With AM05, we obtain for BaSr<sub>2</sub>Ca<sub>2</sub>Te<sub>5</sub> [C2/m] (remark: doubtful) a m<sub>e</sub>* of 0.35 m0.

With DFT (PBEsol), we obtain for RbLiGa<sub>2</sub>S<sub>4</sub> [I-4] a m<sub>e</sub>* of 0.34 m0.

Calculations on CaPbMo2O8 [I-4] with DFT (PBEsol) yield a m<sub>e</sub>* of 2.03 m0.

Calculations on Hf<sub>2</sub>TaIrO<sub>8</sub> [Cmm2] with DFT (PBEsol) (remark: doubtful) yield a m<sub>e</sub>* of 0.62 m0.

With r2SCAN+D3(BJ), we obtain for BeMgCd2Se4 [P-42m] a m<sub>e</sub>* of 0.17 m0.

With hybrid DFT (HSE06), we obtain for GeSiS4 [I-4] a m<sub>e</sub>* of 1.06 m0.

Calculations on HgZnSe<sub>2</sub> [I-42d] with hybrid DFT (HSE06) yield a m<sub>e</sub>* of 0.07 m0.

Calculations on Al<sub>3</sub>PAs<sub>2</sub> [I-4m2] with DFT (PBEsol) (remark: doubtful) yield a m<sub>e</sub>* of 0.31 m0.